DFT results

| formula | space group | case | functional | remark | isotropic component of the boron-11 hyperfine interaction [MHz] | A_dip(¹¹B) (A∥ = A_iso + 2A_dip) [MHz] | e²qQ/h for ¹¹B [MHz] | spin density integrated over the atom's Voronoi cell [electrons] |
|---|---|---|---|---|---|---|---|---|
| BN | F-43m | C on N's site next to Si on B's site, charge +1, spin 1/2, about C3v symmetry, nucleus: B with 4 N at 1.56 Å, 2.83 Å from the atom with the most spin, mean of 3 alike | PBEsol on HSE06 geometries | probably depends on the cell's size | -2.82 | 0.30 | 0.06 | -0.001 |